With DFT (r2SCAN), we obtain for Co(Ag) in silver aluminium oxide (#194) (on 1 of 8 sublattice sites) a unit cell dimension a of 2.876 Å, a c of 12.16 Å, an average distance from the dopant site to its 2 nearest neighbors of 1.932 Å and a change in average atomic volume of -1.008 %.
Calculations on TiCoNiZn (#216) with DFT (r2SCAN) yield a unit cell dimension a of 5.780 Å, a crystal density of 7.941 g/cc, a mean NN distance of 2.503 Å and a minimum interatomic distance of 2.503 Å.
Calculations on AgZnGaS3 (#1) with DFT (r2SCAN) yield a unit cell dimension a of 3.796 Å, a b-axis lattice constant of 5.662 Å, a c of 6.736 Å, a crystal density of 4.505 g/cc, a mean NN distance of 2.317 Å and a mean nearest-neighbour (NN) distance of gallium for a coordination number of 4 of 2.298 Å.
Calculations on ThBrCl (#11) with r²SCAN+D3(BJ) yield a unit cell dimension a of 6.285 Å, a b-axis lattice constant of 3.635 Å and a c of 7.354 Å.
With DFT (r2SCAN), we obtain for Nb6O (#12) a unit cell dimension a of 4.895 Å, a b-axis lattice constant of 9.675 Å and a c of 4.886 Å.
With r²SCAN+rVV10, we obtain for Bi(Ge) in PdGeS3 (#12) (on 1 of 6 sublattice sites) a unit cell dimension a of 14.49 Å, a b-axis lattice constant of 3.487 Å, a c of 9.100 Å, an average distance from the dopant site to its 4 nearest neighbors of 2.619 Å and a change in average atomic volume of 2.435 %.
Calculations on ordered Mg0.25Cd0.25Zn0.5Te (#38) with DFT (r2SCAN) yield a unit cell dimension a of 4.448 Å, a b-axis lattice constant of 8.883 Å and a c of 12.74 Å.
With DFT (r2SCAN), we obtain for Ag(Nb) in niobium hemicarbide (#164) (on 1 of 18 sublattice sites) a unit cell dimension a of 3.135 Å, a c of 4.974 Å, an average distance from the dopant site to its 3 nearest neighbors of 2.415 Å and a change in average atomic volume of 0.026 %.
Calculations on Ga4Al3P4As3 (#160) with DFT (r2SCAN) yield a unit cell dimension a of 3.924 Å and a c of 67.34 Å.
Calculations on Zn(Au) in Sr2AuGe3 (#69) (on 1 of 4 sublattice sites) with DFT (r2SCAN) yield a unit cell dimension a of 8.659 Å, a b-axis lattice constant of 9.316 Å, a c of 14.87 Å, an average distance from the dopant site to its 3 nearest neighbors of 2.450 Å and a change in average atomic volume of -0.220 %.
With DFT (r2SCAN), we obtain for Hf(Zr) in ZrAgCu (#187) (on 1 of 12 sublattice sites) a unit cell dimension a of 4.540 Å, a c of 2.828 Å, an average distance from the dopant site to its 14 nearest neighbors of 2.948 Å and a change in average atomic volume of -0.135 %.
With DFT (PBEsol), we obtain for Pt2Ni3 (R-3m) a unit cell dimension a of 2.649 Å and a c of 31.07 Å.
Calculations on Nb(Ta) in ZrTaIr2Si2 (#11) (on 1 of 4 sublattice sites) with DFT (r2SCAN) yield a unit cell dimension a of 6.487 Å, a b-axis lattice constant of 3.874 Å, a c of 7.325 Å, an average distance from the dopant site to its 15 nearest neighbors of 2.979 Å and a change in average atomic volume of 0.134 %.
Calculations on Mg(Nb) in 1T-niobium(IV) sulfide (11.1% Mg-doped) with r²SCAN+D3(BJ) yield a unit cell dimension a of 3.415 Å, a c of 5.838 Å, an average distance from the dopant site to its 6 nearest neighbors of 2.529 Å and a change in average atomic volume of 2.076 %.
Calculations on ordered Sn0.5Si1.5GeC (#6) with DFT (r2SCAN) yield a unit cell dimension a of 6.278 Å, a b-axis lattice constant of 3.604 Å and a c of 12.00 Å.
With DFT (r2SCAN), we obtain for TiRuCoGe (#216) a unit cell dimension a of 5.950 Å.
With DFT (r2SCAN), we obtain for MgCd4Se2Te3 (Cm) a unit cell dimension a of 7.803 Å, a b-axis lattice constant of 4.505 Å and a c of 18.56 Å.
Calculations on Sc(Y) (17-fold site) in Y3Ag3Ga8 (#12) (on 1 of 6 sublattice sites) with DFT (r2SCAN) yield a unit cell dimension a of 13.55 Å, a b-axis lattice constant of 9.486 Å, a c of 4.259 Å, an average distance from the dopant site to its 17 nearest neighbors of 3.225 Å and a change in average atomic volume of -1.146 %.
With DFT (r2SCAN), we obtain for Co(Sn) in chalcopyrite zinc tin diphosphide (on 1 of 8 sublattice sites) a unit cell dimension a of 5.616 Å, a c of 11.10 Å, an average distance from the dopant site to its 4 nearest neighbors of 2.221 Å and a change in average atomic volume of -3.062 %.
Calculations on ordered Rb2Se0.5Te0.5 (#166) with DFT (r2SCAN) yield a unit cell dimension a of 5.874 Å and a c of 28.77 Å.
With hybrid DFT (HSE06), we obtain for ordered Sc0.375In0.25Al0.375N (#156) a unit cell dimension a of 3.364 Å and a c of 21.38 Å.
With DFT (r2SCAN), we obtain for Hg substituting for Al (site 1 of 2) in Ga3Al2BAs6 (P3m1) (1 in 6) a unit cell dimension a of 3.924 Å, a c of 19.40 Å, an average distance from the dopant site to its 4 nearest neighbors of 2.586 Å and a change in average atomic volume of 1.011 %.
Calculations on Zn(Ga) in ordered LaIn0.5Ga0.5 (#123) (on 1 of 8 sublattice sites) with DFT (r2SCAN) yield a unit cell dimension a of 3.849 Å, a c of 7.793 Å, an average distance from the dopant site to its 8 nearest neighbors of 3.290 Å and a change in average atomic volume of 0.001 %.
Calculations on Lu(Sn) in chalcopyrite cadmium tin diphosphide (on 1 of 8 sublattice sites) with DFT (PBEsol) yield a unit cell dimension a of 5.862 Å, a c of 11.74 Å, an average distance from the dopant site to its 4 nearest neighbors of 2.614 Å and a change in average atomic volume of 0.653 %.